The ligand transfer F* + Al(CH3)3 → CH3* + AlF(CH3)2, which hands CH3 to a top Zn atom (originally bonded to 4 F and 1 O; already with 1 CH3 in place of as many F; already 4.5 Å from its original site) on fluorinated wurtzite ZnO(10-10) with 11.9 F/nm² (cell area 1.34 nm²) was studied in rev-vdW-DF2//r2SCAN+rVV10 (remark: not checked against measurements; the surface is metastable, as it has a lower form), where its energy of the most stable bound state found, relative to the separated reactants equals -2.10 eV and its energy of the separated products relative to the most strongly bound state found equals 1.63 eV.
Within RPBE//r2SCAN+rVV10, the ligand transfer F* + Ti(NMe2)4 → NMe2* + TiF(NMe2)3, which hands NMe2 to a top Hf atom (originally bonded to 6 F) on (100) HfF4 (cell area 1.52 nm²) (remark: not checked against measurements) is found to have an energy of the most stable bound state found, relative to the separated reactants of -0.28 eV and an energy of the separated products relative to the most strongly bound state found of 0.01 eV.
The ligand transfer F* + Sn(acac)2 → acac* + SnF(acac), which hands acac to the added Zn atom (originally bonded to 5 F) on ZnF2(110) with one added ZnF2 unit (cell area 1.65 nm²) was studied in HSE06-D3(BJ)//r2SCAN+rVV10 (remark: not checked against measurements), where its energy of the most stable bound state found, relative to the separated reactants equals -2.96 eV and its energy of the separated products relative to the most strongly bound state found equals 1.79 eV.
The ligand transfer F* + Hhfac → hfac* + HF, which hands hfac to a top Sn atom (originally bonded to 6 F) on (001) SnF4 (cell area 1.65 nm²) was studied in RPBE//r2SCAN+rVV10 (remark: not checked against measurements), where its energy of the most stable bound state found, relative to the separated reactants equals 0.17 eV and its energy of the separated products relative to the most strongly bound state found equals 0.85 eV.
Within HSE06-D3(BJ)//r2SCAN+rVV10, the ligand transfer F* + Al(CH3)3 → CH3* + AlF(CH3)2, which hands CH3 to a top Al atom (originally bonded to 2 O and 2 F; already with 1 CH3 in place of as many F) on fluorinated α-Al2O3 (0001) surface with an F coverage of 10.2 nm⁻² (cell area 1.37 nm²) (remark: not checked against measurements; the starting surface has a lower form) is found to have an energy of the most stable bound state found, relative to the separated reactants of -2.34 eV.
Within RPBE//r2SCAN+rVV10, the ligand transfer F* + AlCl(CH3)2 → Cl* + AlF(CH3)2, which hands Cl to a top Al atom (originally bonded to 5 F) on α-phase AlF3(11-20) (cell area 1.39 nm²) (remark: not checked against measurements) is found to have an energy of the most stable bound state found, relative to the separated reactants of -0.87 eV and an energy of the separated products relative to the most strongly bound state found of 1.04 eV.
The ligand transfer F* + AlCl3 → Cl* + AlFCl2, which hands Cl to a top Al atom (originally bonded to 4 F and 2 O) on amorphous-phase AlOF (cell area 1.39 nm²) was studied in rev-vdW-DF2//r2SCAN+rVV10 (remark: not checked against measurements; one site of one small amorphous model; the starting site has a lower form), where its energy of the most stable bound state found, relative to the separated reactants equals -1.90 eV and its energy of the separated products relative to the most strongly bound state found equals 1.98 eV.
The ligand transfer F* + SiCl4 → Cl* + SiFCl3, which hands Cl to a top Sc atom (originally bonded to 6 F) on ScF3(100) (6-fold coordinated site) (cell area 1.62 nm²) was studied in rev-vdW-DF2//r2SCAN+rVV10 (remark: not checked against measurements), where its energy of the most stable bound state found, relative to the separated reactants equals -1.01 eV and its energy of the separated products relative to the most strongly bound state found equals 0.66 eV.